DFT results

compound & case & theory & remark & result \\
\hline
H interstitial near the Si3N4/GaN(1-100) interface & 0.8 Å into the amorphous Si3N4 from interface 2, bonded to 1 N at charge +1, bonded to 1 Ga + 1 Si at charge -1 & DFT-r2SCAN & one site in one model; a metastable level in HSE06; the same calculation in HSE06 missed its lab check & transition level above valence band of GaN (0/-1) 1.22 eV \\
Ga vacancy near the GaN(1-100)/SiO2 interface & 6.3 Å into the GaN from interface 1, at a site bonded to 4 N & DFT-HSE06 & one site in one model; a metastable level; a broken-symmetry spin state; this method missed its lab check & transition level above valence band of GaN (+1/0) 0.71 eV; transition level below conduction band of GaN (+1/0) 2.50 eV; transition level above valence band of amorphous SiO2 (+1/0) 1.61 eV; transition level below conduction band of amorphous SiO2 (+1/0) 5.87 eV \\
a Ga vacancy near the interface of pseudomorphic Al0.25Ga0.75N on GaN(0001) & 6.2 Å into the GaN from interface 1, the Ga face, (0001), of GaN against Al0.25Ga0.75N, at a site bonded to 4 N & HISS & one site in one model; a metastable level in HSE06; the defect moves or rebonds away from this site; the same calculation in HSE06 missed its lab check & transition level above valence band of GaN (+3/+2) 1.36 eV \\